PuInCs2Cl6 (P21/c, No. 14); r2SCAN+U; magnetic polarization J: 0.16 T
Ba2MnH6P4O16 (P21/c, No. 14); r2SCAN+U; magnetic polarization J: 0.18 T
MnLaPN (P4/nmm, No. 129); r²SCAN; magnetic polarization J: 0.37 T; electron spin polarisation at εF: 31 %
GaFe6B2 (Immm, No. 71); r²SCAN; magnetic polarization J: 1.79 T; electron spin polarisation at εF: -34 %
CuZrSc (C2/m, No. 12); r²SCAN; magnetic polarization J: 0.10 T; electron spin polarisation at εF: -2 %
AuRh2Y6 (Immm, No. 71); r²SCAN; magnetic polarization J: 0.020 T; electron spin polarisation at εF: -6 %
GaFe8Ta3 (P3m1, No. 156); r²SCAN; magnetic polarization J: 1.16 T; electron spin polarisation at εF: 10 %
NpPdCaSe3 (P21/m, No. 11); r²SCAN; magnetic polarization J: 0.28 T; electron spin polarisation at εF: 78 %